DFT results

Formula & Space group & System & Theory & Result & experiment \\
\hline
ordered Cd$_{0.25}$Mg$_{0.75}$Se$_{0.25}$Te$_{0.75}$ & Pmm2 & - & MACE-MPA-0 (machine-learned potential) & lowest zone-center optical phonon frequency (negative if imaginary) 37.14 1/cm & - \\
SnPBr & P3m1 & - & LDA & lowest zone-center optical phonon frequency (negative if imaginary) 46.04 1/cm & - \\
Ga$_5$AlAs$_6$ & Cm & - & MACE-MPA-0+D3(BJ) (machine-learned potential) & lowest zone-center optical phonon frequency (negative if imaginary) 64.27 1/cm & - \\
ordered GaTe$_{0.25}$Se$_{0.25}$S$_{0.5}$ & P3m1 & under biaxial strain of +1.6% in the (0001) plane & SevenNet-0+D3(BJ) (machine-learned potential) & lowest zone-center optical phonon frequency (negative if imaginary) 19.25 1/cm & - \\
La2Mg17 & R-3m & - & PBEsol & lowest zone-center optical phonon frequency (negative if imaginary) 65.74 1/cm & - \\
ordered HgS$_{0.5}$Se$_{0.5}$ & P4/mmm & - & rVV10 & lowest zone-center optical phonon frequency (negative if imaginary) 35.11 1/cm & - \\
greenockite (CdS) & - & under 2 GPa pressure & PBEsol & lowest zone-center optical phonon frequency (negative if imaginary) 37.71 1/cm & - \\
HfSiO4 & Cmmm & +3% shear strain between [010] and [100] & PBEsol & lowest zone-center optical phonon frequency (negative if imaginary) 145.4 1/cm; relative permittivity ε$_r$ (electronic contribution, averaged over directions) 4.324 & unstrained HfSiO4 (phase not stated): electronic permittivity = 3.8 \\
GeHf$_2$N$_4$ & P2$_1$/m & - & PET-OMat-S (machine-learned potential) & lowest zone-center optical phonon frequency (negative if imaginary) -131.2 1/cm & - \\
CaCdSn$_2$ & P4/mmm & under biaxial strain of +1.2% in the (001) plane & PET-OMat-S (machine-learned potential) & lowest zone-center optical phonon frequency (negative if imaginary) 42.22 1/cm & - \\
TiBiRu$_2$O$_6$ & R3 & - & MACE-MPA-0 (machine-learned potential) & lowest zone-center optical phonon frequency (negative if imaginary) 88.63 1/cm & - \\
CrFeB$_8$ & C2/m & - & PET-OMat-S (machine-learned potential) & lowest zone-center optical phonon frequency (negative if imaginary) 233.3 1/cm & - \\
A-type La$_2$O$_3$ & - & - & PET-OMat-S+D3(BJ) (machine-learned potential) & lowest zone-center optical phonon frequency (negative if imaginary) 100.6 1/cm & - \\
Ge$_{11}$Si & Cm & - & PBE & lowest zone-center optical phonon frequency (negative if imaginary) 56.01 1/cm & - \\
Mg$_2$LaTaO$_6$ & C2/m & - & MACE-MPA-0+D3(BJ) (machine-learned potential) & lowest zone-center optical phonon frequency (negative if imaginary) -122.2 1/cm & - \\
TaMnCoAl & F$\bar{4}$3m & - & PBE & lowest zone-center optical phonon frequency (negative if imaginary) 199.0 1/cm & - \\
SnSi$_2$ & Imm2 & - & PBEsol & lowest zone-center optical phonon frequency (negative if imaginary) 65.83 1/cm & - \\
PbZnO2 & P4/nmm & - & PBE+D3(BJ) & lowest zone-center optical phonon frequency (negative if imaginary) 31.42 1/cm & - \\
CsAgMoS$_4$ & F$\bar{4}$3m & - & PET-OMat-S (machine-learned potential) & lowest zone-center optical phonon frequency (negative if imaginary) -73.00 1/cm & - \\
ordered Si$_{0.5}$Ge$_{0.5}$ & Pmma & - & rSCAN & lowest zone-center optical phonon frequency (negative if imaginary) 108.7 1/cm & - \\
Ca2AuAs & Fm-3m & - & PBE & lowest zone-center optical phonon frequency (negative if imaginary) 62.46 1/cm & - \\
CsPbBr2I & P4/mmm & -1.6% uniaxial strain along [110] & PBEsol & lowest zone-center optical phonon frequency (negative if imaginary) -30.94 1/cm & - \\
WGe$_2$ & I4/mmm & under 3 GPa pressure & PBEsol & lowest zone-center optical phonon frequency (negative if imaginary) 177.7 1/cm & - \\
Mg$_4$As$_2$O$_9$ & P$\bar{3}$c1 & - & PBE & lowest zone-center optical phonon frequency (negative if imaginary) 88.49 1/cm & - \\